Calculated properties

tetragonal HfW₂N (P4/nmm, No. 129), using the HfTa₂N cell parameters by HSE12s+SOC => density of states within about 0.2 eV of the Fermi level 0.329 states/eV per atom
rhombohedral RuCoNi₂Si₈ (R3̄m, No. 166), uniaxially strained by -3% along [11̄00] by BEEF-vdW => density of states within about 0.4 eV of the Fermi level 0.271 states/eV per atom